Computed values

At the vdW-DF2 level, CoMo (P4/mmm, No. 123) shows a DOS within ~0.2 eV of E_F of 0.756 states/eV per atom and a mean Fermi velocity ⟨v_F⟩ of 4.733 10⁵ m/s.
According to GGA-PBEsol, ordered Ti₀.₅Zr₀.₅MoSi (I4mm, No. 107) (on the lattice of TiZrTa2Si2) has a DOS within ~0.2 eV of E_F of 0.635 states/eV per atom.
According to LDA, Co2N (Pnnm) has a DOS within ~0.2 eV of E_F of 0.863 states/eV per atom.
At the GGA-PBEsol level, La3SnO (Pm-3m) shows a DOS within ~0.2 eV of E_F of 0.861 states/eV per atom, a G_VRH of 39.86 GPa, a Hill-averaged Young's modulus of 102.3 GPa, a C11 of 141.5 GPa, a C12 of 47.08 GPa and a C44 of 35.60 GPa.
At the HSE06 level, Ru₂Mo (I4/mmm, No. 139) shows a DOS within ~0.2 eV of E_F of 1.052 states/eV per atom and a mean Fermi velocity ⟨v_F⟩ of 4.894 10⁵ m/s.
According to HSE06, Ag₂Pt₃ (P3̄m1, No. 164) has a DOS within ~0.2 eV of E_F of 0.505 states/eV per atom.
According to r²SCAN, FeMn₂CrTi₂ (C2/m, No. 12) (remark: doubtful) has a DOS within ~0.2 eV of E_F of 0.673 states/eV per atom, an electron spin polarization in an energy window around E_F of 9.84 % and a largest single-site spin moment (m_max) of 2.524 Bohr magnetons.
At the r²SCAN level, InGa₂Rh (I4̄m2, No. 119) shows a DOS within ~0.2 eV of E_F of 0.598 states/eV per atom, a mean Fermi velocity ⟨v_F⟩ of 4.820 10⁵ m/s, a Drude plasma energy ħω_p averaged over directions of 5.312 eV, an in-plane Drude plasma frequency of 5.720 eV, an intraband plasma energy for polarisation parallel to the c axis of 4.382 eV and a mean ρ_0 × λ over crystal directions of 10.32 10⁻¹⁶ Ω m².
According to LDA, InAu₂Mg₃ (P4/mmm, No. 123) has a DOS within ~0.2 eV of E_F of 0.263 states/eV per atom.
According to r²SCAN+SOC, Ag₃Pt (Pm3̄m, No. 221) has a DOS within ~0.2 eV of E_F of 0.304 states/eV per atom and a mean Fermi velocity ⟨v_F⟩ of 8.925 10⁵ m/s.
At the HSE06 level, Al₂CuIrAg₂ (F222, No. 22) (on the lattice of Ru2IrCuAl2) shows a DOS within ~0.2 eV of E_F of 0.280 states/eV per atom.
According to GGA-PBEsol, SrMg2Zn2 (I4/mmm) has a DOS within ~0.2 eV of E_F of 0.600 states/eV per atom, a Drude plasma energy ħω_p averaged over directions of 6.364 eV, an in-plane Drude plasma frequency of 6.346 eV, an intraband plasma energy for polarisation parallel to the c axis of 6.402 eV, a mean ρ_0 × λ over crystal directions of 9.952 10⁻¹⁶ Ω m² and a basal-plane ρλ of 9.650 10⁻¹⁶ Ω m².
According to GGA-PBEsol, RhRu₅MoW (Amm2, No. 38) has a DOS within ~0.2 eV of E_F of 0.842 states/eV per atom, a G_VRH of 190.1 GPa, a Hill-averaged Young's modulus of 478.7 GPa, a polycrystalline Poisson's ratio ν (Hill average) of 0.259, a longitudinal wave velocity of the polycrystalline aggregate of 6.618 km s⁻¹ and a S-wave velocity of the polycrystalline material of 3.775 km s⁻¹.
At the r²SCAN level, AgIBr₆ (Fm3̄m, No. 225) shows a DOS within ~0.2 eV of E_F of 0.161 states/eV per atom.
According to vdW-DF-cx, Au2InAg2Sb (P-4m2) has a DOS within ~0.2 eV of E_F of 0.359 states/eV per atom.
According to GGA-PBEsol, CuTi₂Ge (P4/mmm, No. 123) (+1% biaxial strain in the (001) plane, other dimensions held) has a DOS within ~0.2 eV of E_F of 1.015 states/eV per atom, a mean Fermi velocity ⟨v_F⟩ of 2.586 10⁵ m/s, a strain energy per atom of 2.607 meV atom⁻¹ and an avg. in-plane stress (+ = tension) of 2.755 GPa.
According to MN15-L, Ta₂Se (P4/nmm, No. 129) (-2.4% uniaxial strain along [110]) has a DOS within ~0.2 eV of E_F of 0.627 states/eV per atom.
At the r²SCAN level, ZnZr₃ (I4/mmm, No. 139) shows a DOS within ~0.2 eV of E_F of 0.673 states/eV per atom, a mean Fermi velocity ⟨v_F⟩ of 3.250 10⁵ m/s, a Drude plasma energy ħω_p averaged over directions of 3.145 eV, an in-plane Drude plasma frequency of 3.259 eV, an intraband plasma energy for polarisation parallel to the c axis of 2.905 eV and a mean ρ_0 × λ over crystal directions of 21.06 10⁻¹⁶ Ω m².
According to WC, Ba₂N (dibarium nitride) (P4/nmm, No. 129) has a DOS within ~0.2 eV of E_F of 0.571 states/eV per atom.
According to vdW-DF2, Si5C (P3m1) (on the lattice of Ge5C) has a DOS within ~0.2 eV of E_F of 0.072 states/eV per atom.
At the r²SCAN+rVV10 level, SnAlAg (F4̄3m, No. 216) shows a DOS within ~0.2 eV of E_F of 0.298 states/eV per atom, a mean Fermi velocity ⟨v_F⟩ of 11.50 10⁵ m/s, a Drude plasma energy ħω_p averaged over directions of 6.949 eV and a mean ρ_0 × λ over crystal directions of 12.22 10⁻¹⁶ Ω m².
According to r²SCAN-L, CaInAuAl (Cmc21) has a DOS within ~0.2 eV of E_F of 0.332 states/eV per atom.
According to LDA, Al₃NiIr₂Ti₃ (P6̄2m, No. 189) has a DOS within ~0.2 eV of E_F of 0.398 states/eV per atom.
At the r²SCAN+D3(BJ) level, InPd₃Mg₄ (P4/mmm, No. 123) shows a DOS within ~0.2 eV of E_F of 0.326 states/eV per atom.